Simulation summary

- amorphous InGaZnO4 with a low mass density of 5.24 g cm⁻³, O atom (bonded to 1 In and 2 Ga; 2.85 Å from the defect) at interstitial H (charge -1; as H on metal; nearest metals Ga at 1.6 Å, Zn at 2.4 Å, Zn at 2.4 Å, Zn at 2.8 Å and In at 3.0 Å): HSE06 on r2SCAN geometries (remark: such values missed their lab check; a learned potential made the glass; usually not the lowest form at this charge) electric quadrupole coupling constant C_Q of the O-17 nucleus 4.42 MHz